crystal	symmetry	method	remark	E_mix (ref. HgLi3 and AgLi3, both Fm-3m) [meV/atom]
Li12Hg3Ag	Pm-3m	GGA-PBE	doubtful	3.141